Calculated properties

According to rev-vdW-DF2, CoIrCl6 (cobalt iridium chloride) [C2] has a cell volume per atom of 21.0 Å^3/atom.
According to LDA (VWN), S_N in Nb2CN [Imm2] (x_S = 25%) has a density of electronic states g(E) within roughly 0.4 eV on either side of the Fermi level of 0.460 states/eV per atom.
According to r2SCAN, a sheet of Bi2SSeTe [R3m] (1 layer) (remark: doubtful: it includes the strain energy of another functional's geometry) has an enthalpy of formation of -0.37 eV atom⁻¹.
According to GW (G0W0@PBE), ordered AlAs0.5P0.5 [P-4m2] has a computed energy band gap of 1.83 eV.